Calculated properties

RbReF6 (Fm-3m)
functional: SevenNet-0 (machine-learned potential)
modulus of rigidity (Hill average): 2.70 GPa
Young's modulus (Voigt–Reuss–Hill average): 7.57 GPa
elastic stiffness c11: 27.17 GPa
elastic stiffness c12: 6.14 GPa
elastic stiffness c44: 0.54 GPa
Poisson's ratio (Voigt–Reuss–Hill average): 0.404

Ag3InAl2Se6 (I-42d)
functional: MACE-MPA-0 (machine-learned potential)
modulus of rigidity (Hill average): 14.73 GPa
Young's modulus (Voigt–Reuss–Hill average): 40.02 GPa
relative energy E_rel (reference: I-4 ordering): 0.290 meV atom⁻¹
Poisson's ratio (Voigt–Reuss–Hill average): 0.359
longitudinal wave velocity of the polycrystalline aggregate: 3.647 km/s
transverse sound velocity v_t of the polycrystalline aggregate: 1.712 km/s